DFT results

We ran r²SCAN on a Zn atom (bonded to 3 O and 1 H; to 4 O without the defect; 1.72 Å from the defect) at an O vacancy holding one H (charge +1; as H on metal; the missing O was bonded to 2 Ga and 2 Zn; nearest metals Zn at 1.7 Å, Ga at 1.7 Å, Ga at 2.3 Å, Zn at 2.6 Å and Zn at 3.6 Å) in amorphous-phase InGaZnO4 (remark: not checked against measurements; a learned potential made the glass; without the cell's charged background, about 0.2 eV higher per unit of positive charge; with the core hole its sign may differ) and found that its initial-state Zn 1s binding-energy shift (relative to its element's mean in the defect-free film) is 0.40 eV and its initial-state Zn 1s binding-energy shift (relative to the same atom without the defect) is 0.36 eV.